DFT results

cubic SrZrO3
functional: PBE
remark: doubtful: it includes the strain energy of another functional's geometry
total energy with respect to the Cmcm structure: 44.68 meV/atom

MoO3-II in P2_1/m
functional: WC
remark: doubtful: it includes the strain energy of another functional's geometry
total energy with respect to the Cmcm structure: -14.94 meV/atom

CsCl-type AgCl
functional: PET-OMat-S (machine-learned potential)
total energy with respect to the Cmcm structure: 105.9 meV/atom

indium iodide InI in F-43m
functional: PET-OMAD-S (machine-learned potential)
total energy with respect to the Cmcm structure: 208.8 meV/atom

tin telluride SnTe in P6_3/mmc
functional: LDA
remark: doubtful: it includes the strain energy of another functional's geometry
total energy with respect to the Cmcm structure: 21.37 meV/atom

orthorhombic perovskite SrHfO3 in Pnma
functional: PBEsol
total energy with respect to the Cmcm structure: -6.16 meV/atom

T2-phase NaNbO3
functional: LDA
remark: doubtful: it includes the strain energy of another functional's geometry
total energy with respect to the Cmcm structure: 5.30 meV/atom

tetragonal CaTiO3 in I4/mcm
functional: SevenNet-l3i5 (machine-learned potential)
total energy with respect to the Cmcm structure: 7.23 meV/atom

low quartz (SiO2)
functional: non-SCC DFTB (tight binding)
total energy with respect to the Cmcm structure: -17.04 meV/atom

hafnium silicide HfSi2 in Fm-3m
functional: PBE
remark: doubtful: it includes the strain energy of another functional's geometry
total energy with respect to the Cmcm structure: 807.8 meV/atom

NaCl-type TlI
functional: r²SCAN+SOC
remark: doubtful: it includes the strain energy of another functional's geometry
total energy with respect to the Cmcm structure: -1.99 meV/atom

CaSi in P63/mmc
functional: revPBE
remark: doubtful: it includes the strain energy of another functional's geometry
total energy with respect to the Cmcm structure: 495.1 meV/atom